DFT results

Formula & Space group & Theory & Density [g/cc] & Energy relative to competing phases [meV/atom] & Cohesive energy [eV per atom] & experiment \\
\hline
corundum-type In2O3 & R-3c & r²SCAN & 7.23 & 21 & 4.49 & density = 7.31 g/cm³ (corundum type, calculated from cell); In2O3 (Ia-3): cohesive energy = 4.46 eV per atom (heats of formation) \\